DFT results

* Y₂RhSb in Amm2: DFT-r2SCAN number of electrons in occupied 4d states per Y atom 2.0, occupied Y 4d band center relative to the Fermi level -1.98 eV, number of electrons in occupied 4d states per Rh atom 8.5, occupied Rh 4d band center relative to the Fermi level -1.87 eV, number of electrons in occupied 5s states per Sb atom 1.5, occupied Sb 5s band center relative to the Fermi level -9.75 eV
* phenakite-type LiGaSiO₄: DFT-r2SCAN number of electrons in occupied 2p states per O atom 5.1, DOS-weighted average of E − E_VBM over occupied O 2p states -2.23 eV
* Na₂ThNpN₄ in P2/m: DFT-r2SCAN number of electrons in occupied 5f states per Np atom 3.8, DOS-weighted average of E − E_VBM over occupied Np 5f states -1.27 eV, number of electrons in occupied 2p states per N atom 3.9, DOS-weighted average of E − E_VBM over occupied N 2p states -2.05 eV
* PdAuSn₂ in P3̄m1: DFT-r2SCAN number of electrons in occupied 5p states per Sn atom 2.6, occupied Sn 5p band center relative to the Fermi level -3.32 eV
* Li₂NpCl₆ in P4₂/mnm: r²SCAN+U number of electrons in occupied 6d states per Np atom 2.1, number of electrons in occupied 5f states per Np atom 3.8, DOS-weighted average of E − E_VBM over occupied Np 5f states -0.85 eV, number of electrons in occupied 3p states per Cl atom 5.4, DOS-weighted average of E − E_VBM over occupied Cl 3p states -1.65 eV
* PmZnSbO in P4/nmm: DFT-r2SCAN number of electrons in occupied 5d states per Pm atom 1.4, DOS-weighted average of E − E_VBM over occupied Pm 5d states -4.70 eV, number of electrons in occupied 3d states per Zn atom 10, DOS-weighted average of E − E_VBM over occupied Zn 3d states -7.87 eV, number of electrons in occupied 5s states per Sb atom 1.7, DOS-weighted average of E − E_VBM over occupied Sb 5s states -9.62 eV
* Y₂RhAu in P4/mmm: DFT-r2SCAN number of electrons in occupied 4d states per Y atom 2.1, occupied Y 4d band center relative to the Fermi level -2.53 eV, number of electrons in occupied 4d states per Rh atom 8.4, occupied Rh 4d band center relative to the Fermi level -2.22 eV, number of electrons in occupied 5d states per Au atom 9.5, occupied Au 5d band center relative to the Fermi level -5.35 eV
* Ba4SrAg in C2/c: DFT-r2SCAN number of electrons in occupied 5p states per Ba atom 6.0, occupied Ba 5p band center relative to the Fermi level -14.72 eV, number of electrons in occupied 4d states per Ag atom 9.9, occupied Ag 4d band center relative to the Fermi level -4.95 eV
* K₂Ni(CO₃)(PO₄) in P2₁/m: r²SCAN+U number of electrons in occupied 3p states per P atom 1.1, DOS-weighted average of E − E_VBM over occupied P 3p states -4.75 eV, number of electrons in occupied 2p states per O atom 4.9, DOS-weighted average of E − E_VBM over occupied O 2p states -3.15 eV
* antiperovskite Cr₃AsN: DFT-r2SCAN number of electrons in occupied 2p states per N atom 4.2, occupied N 2p band center relative to the Fermi level -5.92 eV
* Ta₂CoNiIr₂Zn₂ in P4̄m2: DFT-r2SCAN number of electrons in occupied 5d states per Ir atom 8.1, occupied Ir 5d band center relative to the Fermi level -3.69 eV, number of electrons in occupied 3d states per Zn atom 9.9, occupied Zn 3d band center relative to the Fermi level -7.51 eV
* La₂Mn₃IrSi₄ in P4̄m2: DFT-r2SCAN number of electrons in occupied 5d states per Ir atom 8.1, occupied Ir 5d band center relative to the Fermi level -3.47 eV, number of electrons in occupied 3p states per Si atom 3.1, occupied Si 3p band center relative to the Fermi level -3.46 eV